With mBJ, we obtain for In₂AlN₃ [P3m1, trigonal] ((0001) biaxial strain, ε = +2%) a hole mass (harmonic mean over directions) of 0.554 m_e.

Calculations on WNi [P4/mmm, tetragonal] ((001) biaxial strain, ε = +1.6%) with DFT-LDA (remark: doubtful) yield an energy relative to the unstrained cell of 9.892 meV/atom.

Calculations on Ni₃Ag₃Al₂ [Pmm2, orthorhombic] ((001) biaxial strain, ε = -2%) with PET-OMat-S (machine-learned potential) yield an energy relative to the unstrained cell of 5.102 meV/atom and a mean in-plane stress, positive in tension of -2.929 GPa.

With GGA-PBE, we obtain for Co₃Mn₂S₂ [R-3m, rhombohedral] ((0001) biaxial strain, ε = -4.5%) a density of states within about 0.2 eV of the Fermi level of 0.772 states/eV per atom, a spin polarisation near the Fermi level of 69.41 % and a largest spin moment on one atom of 3.526 μB.

Measurements on unstrained CoPd (Fm-3m) find a saturation moment per atom of 1.16 μB (extrapolated to 0 K and infinite field, magnetic induction). Calculations on CoPd [P3m1] (+0.75% uniaxial strain along [1-100]) with GGA-PBEsol yield a net magnetic moment of 1.1 μB per atom.

Calculations on InScN₂ [P3m1, trigonal] (P = 3 GPa) with RPBE yield a volume of 15 Å³ per atom.

Calculations on MnNiP [P-62m] (+3% biaxial strain in the (0001) plane) with DFT-LDA yield a lattice constant a of 5.895 Å, a lattice constant c of 3.260 Å, a density of 7.343 g/cm³, a mean distance to the nearest neighbour of 2.255 Å, a shortest distance from Mn to its first shell of neighbours of 2.338 Å and a longest distance from Mn to its first shell of neighbours of 2.626 Å.

With DFT-LDA, we obtain for TiNbGe₂ [Amm2, orthorhombic] ((100) biaxial strain, ε = +1.5%) (remark: doubtful: it includes the strain energy of another functional's geometry) an energy relative to the unstrained cell of 8.954 meV/atom.